DFT results

Crystal; Symmetry; Method; Remark; ΔEf [eV atom⁻¹]
ordered In0.2Al0.8P0.8As0.2; I-4, no. 82; GGA-PBEsol; -; -0.47
IrCr2SbO8; Cmmm, no. 65; GGA-PBEsol; -; -1.60
Pb2SnSTeSe; Cmcm, no. 63; GGA-PBEsol; -; -0.39
Ag2ZnGeS2Se2; Fmm2, no. 42; mBEEF; doubtful: it includes the strain energy of another functional's geometry; -0.37
HNiS2; Pmn21; DFT-LDA; doubtful: it includes the strain energy of another functional's geometry; -0.40
Ti8N; P42/mnm, no. 136; GGA-PBEsol; -; -0.41
CuScSeTe; R3m, no. 160; GGA-PBEsol; -; -0.74
HfPt2P2; P-3m1, no. 164; r²SCAN; -; -0.80
Os2Au5Si; Pbam; PET-OMat-S (machine-learned potential); -; 0.29
Hg3PI3; Pm; PET-OMAD-S (machine-learned potential); -; -0.29
NbMn3Pd12; P4/mmm; r²SCAN; -; -0.41
RbGeCl3 (rubidium germanium trichloride); Cmcm, no. 63; HSE; -; -1.29